Computed values

Crystal	System	Functional	Restoring force on Ti at 83.67 fs [eV/Å]	Restoring force on Ti at 106.13 fs [eV/Å]	Restoring force on Ti at 131.39 fs [eV/Å]	Restoring force on Ti at 159.46 fs [eV/Å]
TiN(100), initially bare, with N swapped for 3 Cl at 2.8 nm⁻²	recoil ejection of Ti from the surface, Ti launched straight out along the surface normal, E_recoil = 9.7 eV, 1×Ti-N + 4×Ti-Cl bonds, 0.48 Å under the highest atom, A = 0.71 nm², T = 0 K, one run	r2SCAN molecular dynamics	0.93	0.31	0.31	0.28